DFT results

[DFT (PBEsol)] Mg2NiAu3 in R-3m: formation energy = -0.29 eV per atom
[WC] NbWMoC3 in Cm (remark: doubtful: it includes the strain energy of another functional's geometry): formation energy = -0.22 eV per atom
[DFT (PBEsol)] orthorhombic Zr2PtCuAl4 in Amm2, #38: formation energy = -0.66 eV per atom
[DFT (PBEsol)] YLuTi2N2O4 in C2: formation energy = -2.76 eV per atom
[optPBE-vdW] LaYPtCu in Amm2: formation energy = -0.78 eV per atom
[r²SCAN+D3(BJ)] tetragonal Sr2CuInO3Se in P4/nmm, #129 (remark: doubtful: it includes the strain energy of another functional's geometry): formation energy = -2.10 eV per atom
[vdW-DF3-opt1] monoclinic ordered In0.5Al0.5Se in C2/m, #12 (remark: doubtful: it includes the strain energy of another functional's geometry): formation energy = -0.63 eV per atom
[RPA@r²SCAN] tetragonal YNiP2 in I-4m2, #119 (remark: doubtful: it includes the strain energy of another functional's geometry): formation energy = -1.07 eV per atom
[HSE06 hybrid DFT] trigonal SrSn2Te3 in P-3m1, #164: formation energy = -0.79 eV per atom
[vdW-DF3-opt2] trigonal ordered CdBe2S1.5Se1.5 in P3m1, #156: formation energy = -0.80 eV per atom
[r²SCAN+SOC] LaCu2HgSi in I4mm: formation energy = -0.44 eV per atom
[DFT (PBEsol)] Cu3Ir4Ga2 in P-3m1: formation energy = -0.07 eV per atom